Simulation summary

## indium phosphide, Pd_In, spin-polarized, total moment 2 μB at charge state +1 and 3 μB at charge state 0
DD-r2SCAN results
remark: the same atoms are lower as another defect; the spin is unsure; such barriers missed their lab check, and real ones can be far lower
hole capture barrier from Marcus theory (initial charge state 0): 0.01 eV

## β-Si3N4(0001) surface with 6.0 F and 6.0 NH per nm², Zr atom (bonded to 4 Cl, and to F of the surface) of intact adsorbed ZrCl4, surface coverage 0.67 nm⁻²
PBEsol ΔSCF on r2SCAN+rVV10 geometries results
remark: not checked against measurements; less sure, as electrons probably drifted into a level that the hole pulls down; less sure for a transition metal in a compound
Zr 3d5/2 binding energy shift relative to Zr bonded to 4 Cl in gas-phase ZrCl4: -1.16 eV

## Pt(MeCp)Me3 adsorbed on θ-TaN(0001), with a full layer of NH in the places of the next N, associative (non-dissociative) adsorption at 1.12 nm⁻²
r2SCAN+rVV10 results
remark: not checked against measurements; an idealized termination
E_slab+ads − E_slab − E_ads,free: -0.75 eV

## O vacancy complexed with NH near the a-Al2O3/β-Ga2O3(-201) heterointerface, 1.1 Å into β-Ga2O3 from interface 1
r2SCAN results
remark: one site in one model; the passivant doesn't stay bonded at the defect; includes a wider rearrangement of the stack; the same calculation in HSE06 missed its lab check
thermodynamic transition level ε(+2/0) relative to the β-Ga2O3 VBM: 0.66 eV